| Compound | Space group | Functional | Result |
|---|---|---|---|
| Y3Pt7Ge2 | Cmmm, No. 65 | r2SCAN | (ρλ)_max (worst transport axis) 34.0 ×10⁻¹⁶ Ω m² |
| SrMg2RuGa | P4/mmm | r2SCAN | (ρλ)_max (worst transport axis) 24.9 ×10⁻¹⁶ Ω m² |
| BaPd3Zn9 | C2/m | r2SCAN | (ρλ)_max (worst transport axis) 16.3 ×10⁻¹⁶ Ω m² |
| Sc6SiP2Se3 | C2/m, No. 12 | r2SCAN | (ρλ)_max (worst transport axis) 25.5 ×10⁻¹⁶ Ω m² |
| GeNbS2 | P6_3/mmc, No. 194 | r2SCAN | (ρλ)_max (worst transport axis) 60.8 ×10⁻¹⁶ Ω m² |
| Y4RuPt | C2/c, No. 15 | r2SCAN | (ρλ)_max (worst transport axis) 42.7 ×10⁻¹⁶ Ω m² |
| Sc5In2Si2 | Cmce, No. 64 | r2SCAN | (ρλ)_max (worst transport axis) 43.3 ×10⁻¹⁶ Ω m² |
| Ca2RhIn6 | P-3m1, No. 164 | r2SCAN | (ρλ)_max (worst transport axis) 18.0 ×10⁻¹⁶ Ω m² |
| Mg6AlBi | Amm2 | r2SCAN | (ρλ)_max (worst transport axis) 15.6 ×10⁻¹⁶ Ω m² |
| CoTi5N6 | C2/m, No. 12 | r2SCAN | (ρλ)_max (worst transport axis) 67.8 ×10⁻¹⁶ Ω m² |
| La6Ge2SiTe3 | C2/m, No. 12 | r2SCAN+rVV10 | (ρλ)_max (worst transport axis) 292 ×10⁻¹⁶ Ω m² |
| SrPt2InGe | P4/nmm, No. 129 | r2SCAN | (ρλ)_max (worst transport axis) 18.8 ×10⁻¹⁶ Ω m² |
| Zr2TiAu | P4_2/mmc, No. 131 | r2SCAN | (ρλ)_max (worst transport axis) 23.1 ×10⁻¹⁶ Ω m² |
| LaFeCo3B | P6/mmm, No. 191 | r2SCAN | (ρλ)_max (worst transport axis) 21.9 ×10⁻¹⁶ Ω m²; current spin polarisation P 43 % |
| Ca2ScAg2 | P4/mbm, No. 127 | r2SCAN | (ρλ)_max (worst transport axis) 35.9 ×10⁻¹⁶ Ω m² |
| ScNi2Ge3 | I4/mmm, No. 139 | r2SCAN | (ρλ)_max (worst transport axis) 19.2 ×10⁻¹⁶ Ω m² |
| In5Sn2 | C2/m, No. 12 | r2SCAN | (ρλ)_max (worst transport axis) 10.0 ×10⁻¹⁶ Ω m² |
| PtCu2Au2 | Cmmm, No. 65 | r2SCAN | (ρλ)_max (worst transport axis) 10.5 ×10⁻¹⁶ Ω m² |
| Mg2IrSn2 | C2/m, No. 12 | r2SCAN | (ρλ)_max (worst transport axis) 29.5 ×10⁻¹⁶ Ω m² |
| HfZrFe10 | Pmmm, No. 47 | r2SCAN | (ρλ)_max (worst transport axis) 16.1 ×10⁻¹⁶ Ω m²; current spin polarisation P 26 % |
| Y2RhSi3 | Fmmm | r2SCAN | (ρλ)_max (worst transport axis) 53.8 ×10⁻¹⁶ Ω m² |
| Nb3CoAl3Si2 | P-62m, No. 189 | r2SCAN | (ρλ)_max (worst transport axis) 31.6 ×10⁻¹⁶ Ω m² |
| Sc2MgIr4Al | P4/mmm, No. 123 | r2SCAN | (ρλ)_max (worst transport axis) 13.3 ×10⁻¹⁶ Ω m² |
| Sr3Cu2Al9 | Immm, No. 71 | r2SCAN | (ρλ)_max (worst transport axis) 23.4 ×10⁻¹⁶ Ω m² |
| Ca4AgZn3 | Pmm2, No. 25 | r2SCAN | (ρλ)_max (worst transport axis) 23.4 ×10⁻¹⁶ Ω m² |
| Zr2O | P312, No. 149 | r2SCAN | (ρλ)_max (worst transport axis) 62.2 ×10⁻¹⁶ Ω m² |
| LaIrO5 | P-1 | r2SCAN | (ρλ)_max (worst transport axis) 404 ×10⁻¹⁶ Ω m² |
| BaMgRhAl2 | P4/mmm, No. 123 | r2SCAN | (ρλ)_max (worst transport axis) 40.8 ×10⁻¹⁶ Ω m²; current spin polarisation P 31 % |
| Tl3RhO6 | R-3 | r2SCAN | (ρλ)_max (worst transport axis) 353 ×10⁻¹⁶ Ω m² |
| Nb2AsP | Imm2, No. 44 | r2SCAN | (ρλ)_max (worst transport axis) 222 ×10⁻¹⁶ Ω m² |
| Zr2MnSi2 | P4/mbm | r2SCAN | (ρλ)_max (worst transport axis) 29.8 ×10⁻¹⁶ Ω m²; current spin polarisation P -7 % |
| D023 HfAl3 | I4/mmm | r2SCAN | (ρλ)_max (worst transport axis) 28.9 ×10⁻¹⁶ Ω m² |